[DFT-PBEsol] Tm2CoIn8 in P4/mmm, (113) surface, no spin: surface formation energy = 0.89 J m-2
[DFT-r2SCAN] Sr₄GeN₄ in P2₁/c, #14, (110)-oriented surface: surface formation energy = 0.89 J m-2
[r²SCAN+rVV10] Al₄Se₃ in Pnnm, #58, (010)-oriented surface: surface formation energy = 0.36 J m-2
[DFT-r2SCAN] Mn2Co3Al in P-3m1, (10-13) surface: surface formation energy = 2.51 J m-2
[DFT-r2SCAN] PbIn₂O₅ in Cmcm, #63, (110)-oriented surface: surface formation energy = 0.74 J m-2
[DFT-r2SCAN] Y₄ZnS₂ in Cmcm, #63, (130)-oriented surface: surface formation energy = 0.90 J m-2
[r²SCAN+rVV10] Th₄AlGe in I422, #97, (001)-oriented surface: surface formation energy = 1.54 J m-2
[r²SCAN+rVV10] Cd3AsCl3 in Pnma, (001) surface: surface formation energy = 0.37 J m-2
[r²SCAN+rVV10] CaCd₂Te₃ in Cc, #9, (101)-oriented surface: surface formation energy = 0.38 J m-2
[r²SCAN+rVV10] V5Ru2Os in I4/mmm, (102) surface: surface formation energy = 3.60 J m-2
[r²SCAN+rVV10] orthorhombic magnesium silicon nitride in Pna2₁, #33, (100)-oriented surface: surface formation energy = 2.28 J m-2
[DFT-r2SCAN] Rb₂DyP₅O₁₅ in Cc, #9, (111̄)-oriented surface: surface formation energy = 0.59 J m-2